At the r²SCAN+rVV10 level, Fm-3m VN(100) on I41/amd Mo2N(001) shows a work of separation of 4.27 J/m², a shortest distance across of 2.02 Å and a contact potential of -0.120 eV.
At the r²SCAN+rVV10 level, Cmc21 Si2N2O(010) on P63/mmc BN(0001) shows a work of separation of 0.364 J/m², a shortest distance across of 1.60 Å and an interface dipole of 0.407 eV.
At the r²SCAN+rVV10 level, P6₃/mmc Tm(101̄0) on a Pa3̄ PtP₂(100) substrate (remark: this method failed a lab check: work of separation) shows a work of separation of 4.04 J/m².
According to r²SCAN+rVV10, Fm-3m CaO(100) on P21/c ZrO2(11-1) has a work of separation of 1.01 J/m², a shortest distance across of 2.11 Å and an interface dipole of -1.60 eV.
At the r²SCAN+rVV10 level, P6₃mc CdBr₂(0001) [4H polytype] on a Pnma Ca₂GeO₄(101) substrate shows a work of separation of 0.268 J/m², a shortest distance across of 3.15 Å and an interface dipole of 0.124 eV.
According to r²SCAN+rVV10, F4̄3m ZnS(110) on a Fm3̄m Mg₂Ge(110) substrate has a work of separation of 0.722 J/m², a shortest distance across of 2.40 Å and an interface dipole of 0.493 eV.
According to r²SCAN+rVV10, Fm3̄m K₂SiF₆(111) on a Fdd2 PtF₄(100) substrate has a work of separation of 0.208 J/m², a shortest distance across of 2.74 Å and an interface dipole of -1.09 eV.
At the r²SCAN+rVV10 level, I4₁/amd Mo₂N(001) on a Fm3̄m MgO(100) substrate, lattice match 2 (remark: this method failed a lab check: work of separation) shows a work of separation of 0.728 J/m².
At the r²SCAN+rVV10 level, P3̄m1 MgI₂(0001) on a Pnma Bi₂S₃(100) substrate shows a work of separation of 0.195 J/m², a shortest distance across of 3.60 Å and an interface dipole of -0.174 eV.
At the r²SCAN+rVV10 level, Fm-3m ScSe(100) on Fm-3m Rb2O(100) (remark: this method failed a lab check: work of separation) shows a work of separation of 0.319 J/m².
At the r²SCAN+rVV10 level, P63mc CdS(10-10) on P63/m PrBr3(10-10) shows a work of separation of 0.253 J/m², a shortest distance across of 2.91 Å and an interface dipole of 0.0289 eV.
According to r²SCAN+rVV10, Fm3̄m Pt(110) on a P3̄m1 CaI₂(0001) substrate (remark: this method failed a lab check: work of separation) has a work of separation of 0.612 J/m².
At the r²SCAN+rVV10 level, P4₂/mnm RuO₂(100) on a P6₃/mcm Zr₅Si₃(101̄0) substrate shows a work of separation of 6.41 J/m², a shortest distance across of 1.73 Å and a contact potential of 2.04 eV.
At the r²SCAN+rVV10 level, Fm-3m Ca(110) on Im-3m Mo(110), fit 2 shows a work of separation of 1.93 J/m², a shortest distance across of 2.69 Å and a contact potential of -1.73 eV.
According to r²SCAN+rVV10, Pnnm CaBr2(010) on Fm-3m CsH(100) has a work of separation of 0.293 J/m², a shortest distance across of 2.28 Å and an interface dipole of 2.39 eV.
According to r²SCAN+rVV10, Cmcm ZrSi(010) on a F4̄3m ZnS(110) substrate, lattice match 2 (remark: this method failed a lab check: work of separation) has a work of separation of 0.772 J/m².
At the r²SCAN+rVV10 level, Pm3̄n Nb₃Pt(100) on a Fm3̄m CaO(100) substrate (remark: this method failed a lab check: work of separation) shows a work of separation of 1.60 J/m².
At the r²SCAN+rVV10 level, P6₃/m Nb₃Te₄(101̄0) on an Im3̄m Mo(110) substrate shows a work of separation of 2.23 J/m², a shortest distance across of 2.54 Å and a contact potential of -1.04 eV.
At the r²SCAN+rVV10 level, Fm3̄m YN(100) on a R3̄m Th₃N₄(011̄5) substrate shows a work of separation of 0.920 J/m², a shortest distance across of 2.30 Å and an interface dipole of -0.194 eV.
According to r²SCAN+rVV10, I4₁/amd Sn(110) on a Pmn2₁ Cu₃PSe₄(110) substrate (remark: this method failed a lab check: work of separation) has a work of separation of 0.571 J/m².
At the r²SCAN+rVV10 level, Fm3̄m NaCl(100) on a Cmcm MgTi₂O₅(001) substrate shows a work of separation of 0.393 J/m², a shortest distance across of 2.37 Å and an interface dipole of 0.120 eV.
At the r²SCAN+rVV10 level, P4₂/mnm IrO₂(110) on a Fm3̄m MgO(100) substrate (remark: this method failed a lab check: work of separation) shows a work of separation of 1.02 J/m².
According to r²SCAN+rVV10, Fm3̄m ScS(100) on a Fm3̄m NdS(100) substrate has a work of separation of 0.641 J/m², a shortest distance across of 3.02 Å and a contact potential of 0.275 eV.
According to r²SCAN+rVV10, P-31m CaSb2O6(10-12) on 4H SiC(11-20) has a work of separation of 2.23 J/m², a shortest distance across of 1.74 Å and an interface dipole of -1.49 eV.